Formula  System  Method  Remark  Mean Mg ECoN  Average length of the bonds formed by magnesium [angstrom]  avg. Mg partial charge (Bader) [e]  min. V_O–Mg spacing [angstrom]  Average bond vector change in regions remote from the dopants [angstrom]
vacuum-separated Hf₀.₅Zr₀.₅O₂ (100) slab containing 6 cation planes and constructed from the non-centrosymmetric orthorhombic structure (space group Pca2_1)  P along c, Hf/Zr alternating planes, 1×2, bare, 1×Mg_Hf and 1×V_O per 51 Å² cell, dopants in cation layer 2 from the undoped film's lower-vacuum-level face  r2SCAN+rVV10  not checked against measurements  4.8  2.001  1.68  2.19  0.06